{"formula": "Ge1 Hf1 O8 Sn2", "sg": "P2/m", "xc": "GGA-PBEsol", "density [g/cm³]": 7.392, "mean distance to the nearest neighbour [Å]": 1.995, "lattice constant a [Å]": 4.691, "lattice constant b [Å]": 3.140, "lattice constant c [Å]": 9.403, "β of the conventional cell [°]": 90.47}
{"formula": "As1 Li4 P3 Zn4", "sg": "P-43m", "xc": "GGA-PBE", "longitudinal speed of sound in a polycrystal [km/s]": 5.681, "transverse speed of sound in a polycrystal [km/s]": 3.519, "elastic Debye temperature [K]": 455.7}